DFT results

W substituting for Ti at the (113) twin boundary in C54 TiSi2 (1.4 solute atoms per nm², with a the shortest axis and c the longest) was studied in r²SCAN (remark: the solute's site lies off the boundary plane), where its minimum W-Si distance equals 2.47 angstrom, its Bader charge qB of the W impurity equals -0.02 e and its expansion normal to the boundary relative to the clean boundary equals 0.01 angstrom.